Simulation summary

Task: estimate the r²SCAN result for RbNbO₃ [P4mm].
Answer: calculated smallest direct band-gap energy E_g,dir 3.11 eV